DFT results

With DFT (PBEsol), we obtain for CaB2SiO6 (R-3) a lowest Γ-point phonon frequency excluding acoustic modes (imaginary reported as negative) of 189.8 cm^-1. Calculations on RbYF4 (P4/mmm, no. 123) with r2SCAN meta-GGA yield a lowest Γ-point phonon frequency excluding acoustic modes (imaginary reported as negative) of 95.92 cm^-1, a lattice thermal conductivity at 300 K, averaged over x, y and z of 4.464 W/(m·K), a phonon thermal conductivity perpendicular to the c-axis at 300 K of 5.207 W/(m·K), a c-axis lattice thermal conductivity at 300 K of 2.978 W/(m·K) and a mean κ_lat of the monoisotopic crystal at T = 300 K of 4.471 W/(m·K).